## PtPb3Bi (P42/mnm)
r2SCAN+rVV10 results
cell volume per atom: 27.0 Å³ per atom

## ordered K0.5Na2.5Bi (R-3m)
r2SCAN+rVV10 results
crystallographic density Dx: 4.17 g/cm³
ΔE vs. competing phases: 7 meV atom⁻¹
cohesive energy Ec: 1.97 eV/atom

## Tl2CaF4 (Pbam)
r2SCAN results
ΔEf: -2.84 eV/atom

## NaSbTeSe (Cm)
HSE06+D3 results
cell volume per atom: 27.5 Å³ per atom

## CaY3H6 (R-3m)
r2SCAN results
ΔEf: -0.69 eV/atom

## KInSn2S6 (C2/m)
r2SCAN results
crystallographic density Dx: 3.42 g/cm³
ΔE vs. competing phases: -10 meV atom⁻¹
cohesive energy Ec: 3.54 eV/atom
measured: KInSn2S6 (trigonal): density 3.162 g/cm³ (100 K, calculated from X-ray cell)

## Y3Hg2 (P4/mbm)
r2SCAN results
magnetization M: 0.00 Bohr magnetons per atom

## Sr4Mn2O7 (C2/m)
r2SCAN results
ΔEf: -2.76 eV/atom

## cubic CsSnBr3 (Pm-3m)
PBE results
ΔEf: -1.24 eV/atom

## C14 WBe2 (P63/mmc), ion: Be, by: vacancy
the learned potential PET-MAD (on structures that it relaxed and DFT didn't) results
Be vacancy migration barrier from a machine-learned potential: 1.22 eV
3D percolation barrier for beryllium vacancy hopping, computed with a machine-learning force field (MLFF): 1.22 eV

## La2IrAu3Ga4 (P-4m2)
r2SCAN results
cell volume per atom: 20.3 Å³ per atom

## CuMnF4 (I4/mcm)
PBE results
calculated smallest direct band-gap energy Eg,dir: 0.40 eV

## Na2Mn(SO4)F2 (P-1)
r2SCAN results
largest atom-resolved magnetic moment: 4.17 Bohr magnetons
net magnetization: 0.00 T
energy change from FM to the most stable non-FM ordering: -9.8 meV per magnetic atom

## CoNiAl2 (P4/mmm)
r2SCAN results
magnetization M: 0.26 Bohr magnetons per atom

## Ag4WO4 (F-43m)
r2SCAN results
cell volume per atom: 19.8 Å³ per atom

## Ac2Cu2O5 (Pmmm)
r2SCAN results
crystallographic density Dx: 9.00 g/cm³
ΔE vs. competing phases: -1 meV atom⁻¹
cohesive energy Ec: 5.57 eV/atom

## RbAgCuS2 (I-4m2)
r2SCAN results
calculated bandgap: 0.00 eV

## Ba2SrSi3O9 (Cmc21)
r2SCAN results
ΔEf: -3.21 eV/atom

## EuBeSi (P63/mmc)
r2SCAN results
cell volume per atom: 19.6 Å³ per atom

## MnCrO4 (Pca21)
r2SCANh results
magnetization M: 0.83 Bohr magnetons per atom
measured: Mn0.5Cr0.5O2 (alloy, orthorhombically distorted rutile, CaCl2 type, Pnnm): saturation moment per atom 0.107 μB

## NiScSe (Pnma), no spin
r2SCAN results
cell volume per atom: 15.3 Å³ per atom

## RhTiTe (F-43m)
PBE results
cell volume per atom: 19.9 Å³ per atom

## CoMnRhS4 (Imma)
r2SCAN results
ΔEf: -0.72 eV/atom

## CaCu3Ga2Ru2O12 (C2/m)
r2SCAN results
largest atom-resolved magnetic moment: 1.32 Bohr magnetons
net magnetization: 0.17 T